First-principles data

harmonic transition-state theory on r2SCAN+rVV10//rev-vdW-DF2 gives the reaction RuH(PF3)* → RuH* + PF3* on Al/Ru-terminated RuAl(110) (remark: the same calculation in rev-vdW-DF2 missed its lab check on barriers; a ligand is bound by another atom than usual; the saddle has no imaginary mode on a rigid slab; the slab's lower magnetic state isn't used) a log10 of the forward rate coefficient in s⁻¹ at 200 °C of 11.0, a log10 of the forward rate coefficient in s⁻¹ at 300 °C of 11.3 and a log10 of the forward rate coefficient in s⁻¹ at 400 °C of 11.5.

r2SCAN on r2SCAN+rVV10 geometries gives an F atom (in F5Mo; bonded to Mo; one of 3 alike) of reacted MoF6 (split into F5MoO (with O from the slab, on Zn) and F (on Zn)) on wurtzite ZnO(10-10) face after fluorination to 11.9 F atoms per nm² (surface coverage 0.75 nm⁻²) (remark: the surface is metastable, as it has a lower form; other products may be lower) a ground-state QTAIM charge of F of -0.54 e and a full span of initial-state F 1s XPS shifts within the set of like atoms (highest − lowest) of 0.29 eV.